We ran HSE06@PBE on Ga2 In1 N3 [Cmc21] and found that its calculated min. direct gap is 1.975 eV.
When Al2Se3 [R-3c] (on the lattice of Al2S3) is calculated with HSE06@PBE, the calculated min. direct gap is 2.823 eV. When unstrained Al2Se3 (defect wurtzite, P63mc) is measured, the band gap is 3.1 eV (300 K).
We ran HSEsol on As3 Ga4 Sb1 [P-43m] and found that its calculated min. direct gap is 0.471 eV. As measured, GaAs0.75Sb0.25 (alloy, F-43m) has a band gap of 1.08 eV (film, 300 K, photoemission).
We ran revPBE on Ge1 Hf1 O4 [Cmmm] and found that its calculated min. direct gap is 1.222 eV.